r2SCAN meta-GGA run on BaZnGa2Cd (I-4m2) finished: electronic density of states near the Fermi level (within about 0.2 eV) = 0.378 states/eV per atom
vdW-DF-cx run on LiIr2AgO6 (R3), +2% uniaxial strain along [11-20] finished: electronic density of states near the Fermi level (within about 0.2 eV) = 0.642 states/eV per atom